Simulation summary

r²SCAN run on orthorhombic CaNi₅Si₂ [#71] finished: product of λ and the phonons' mean square energy in r2SCAN, with any correction for spin-orbit coupling = 176 meV², logarithmic mean energy of the phonons that couple in r2SCAN, with any correction for spin-orbit coupling = 19.1 meV, depairing current density without defects = 0.00 MA/cm²
r²SCAN run on tetragonal Mn₂Ga₃ [#83] finished: volume = 14.4 Å³/atom